CsNaHgSe2 (space group Cmme); r²SCAN+rVV10; quadrupole coupling size (Na): 0.924 MHz; highest NQR line (Na): 0.502 MHz; field gradient Vzz (Se): 35.2 ×10²¹ V/m²; field gradient's asymmetry (Se): 0.02
HfZr2Pt2 (space group P4/mbm); r2SCAN; quadrupole coupling size (Zr): 22.2 MHz; highest NQR line (Zr): 6.03 MHz
LaMg2Cu2Sn2 (space group R-3m); r2SCAN; quadrupole coupling size (Mg): 0.508 MHz; highest NQR line (Mg): 0.152 MHz; field gradient Vzz (Cu): 3.57 ×10²¹ V/m²; field gradient's asymmetry (Cu): 0.00; quadrupole coupling size (Cu): 19.0 MHz; highest NQR line (Cu): 9.49 MHz
YSc2NiCu2Al3 (space group Amm2); r2SCAN; quadrupole coupling size (Cu): 12.3 MHz; highest NQR line (Cu): 6.15 MHz
Cs2Sc2HfTe6 (space group C2/m); r²SCAN+rVV10; quadrupole coupling size (Sc): 3.51 MHz; highest NQR line (Sc): 0.753 MHz; field gradient Vzz (Hf): -3.47 ×10²¹ V/m²; field gradient's asymmetry (Hf): 0.25; quadrupole coupling size (Hf): 283 MHz; highest NQR line (Hf): 60.2 MHz
GaGeV8S16 (space group P-4m2); r2SCAN; quadrupole coupling size (Ge): 2.51 MHz; highest NQR line (Ge): 0.395 MHz
ZrAu6In (space group C2/m); r2SCAN; quadrupole coupling size (In): 118 MHz; highest NQR line (In): 19.6 MHz
SrPdSn2Si (space group I4mm); r2SCAN; quadrupole coupling size (Pd): 63.8 MHz; highest NQR line (Pd): 19.2 MHz; field gradient Vzz (Sn): 15.6 ×10²¹ V/m²; field gradient's asymmetry (Sn): 0.60; field gradient Vzz (Si): -3.56 ×10²¹ V/m²; field gradient's asymmetry (Si): 0.00